Task: estimate the RPBE//rev-vdW-DF2 result for the elementary step CH3NH* + * → CH2NH* + H* on Mo(321).
Answer: activation energy (E_a) relative to the adsorbed reactant state 0.60 eV

Q: What does RPBE//rev-vdW-DF2 give for the reaction Ru(EtCp)2* → Ru(EtCp)* + (EtCp)* on Ru/Si-terminated CsCl-type RuSi(110) (remark: the saddle is mainly another motion than the bond's breaking; the reactant is unbound in this method, so this means little)?
A: The activation energy (E_a) relative to the adsorbed reactant state is 2.57 eV.